DFT results

crystal & space group & functional & average distance from the W site to the atoms in its nearest-neighbour shell [Å] \\
\hline
Ag$_{2}$W$_{3}$Mo$_{3}$O$_{16}$ & C2, no. 5 & DFT (r2SCAN) & 1.859 \\